DFT results

CaVSi (P4/nmm), on the lattice of CaMnSi by PBE → density of states within about 0.2 eV of the Fermi energy 0.721 states/eV per atom
WC-type MoP, at 5 GPa by PBE → density of states within about 0.2 eV of the Fermi energy 0.387 states/eV per atom, avg. Fermi velocity v_F 6.233 10⁵ m/s
rhombohedral FeCS3 (R-3c, no. 167) by PBE → density of states within about 0.2 eV of the Fermi energy 0.396 states/eV per atom
eta2-AlCu, +2.4% uniaxial strain along [001], other dimensions held by PBE → density of states within about 0.2 eV of the Fermi energy 0.201 states/eV per atom
orthorhombic IrNiGeSi (Pmc21, no. 26), +1.2% uniaxial strain along [001] by r2SCAN → density of states within about 0.2 eV of the Fermi energy 0.321 states/eV per atom, tension-positive uniaxial stress 2.554 GPa
orthorhombic Ba4Bi2PN (Amm2, no. 38) by PBEsol (remark: doubtful) → density of states within about 0.2 eV of the Fermi energy 0.427 states/eV per atom
hexagonal AuCd (P63/mmc, no. 194) by PBEsol → density of states within about 0.2 eV of the Fermi energy 0.266 states/eV per atom, avg. Fermi velocity v_F 11.26 10⁵ m/s
Ru2Ni (P4/nmm), +2% biaxial strain in the (100) plane, other dimensions held by r2SCAN → density of states within about 0.2 eV of the Fermi energy 1.309 states/eV per atom, total energy per atom referenced to zero strain 19.44 meV atom⁻¹, half-trace of the in-plane stress tensor (compression negative) 11.95 GPa
rhombohedral NiCo3Si4 (R3, no. 146) by PBEsol → density of states within about 0.2 eV of the Fermi energy 0.401 states/eV per atom
tetragonal Ta5As4 (I4/m, no. 87), on the lattice of Mo5As4 by LDA → density of states within about 0.2 eV of the Fermi energy 0.302 states/eV per atom
tetragonal ScIrSi3 (I4mm, no. 107) by SCAN → density of states within about 0.2 eV of the Fermi energy 0.278 states/eV per atom
orthorhombic NbWMoSi6 (Imm2, no. 44) by MS2 → density of states within about 0.2 eV of the Fermi energy 0.245 states/eV per atom